First-principles data

formula & system & method & summed spin population Σρ(B) [electrons] & summed spin population Σρ(C) [electrons] & summed spin population Σρ(N) [electrons] \\
\hline
c-boron nitride & carbon on the nitrogen site paired with a nitrogen-site vacancy (C$_{\mathrm{N}}$–V$_{\mathrm{N}}$), q = +1, S = 1/2, approximate Cs symmetry & DD-PBE0 on HSE06 geometries & 0.81 & 0.03 & 0.16 \\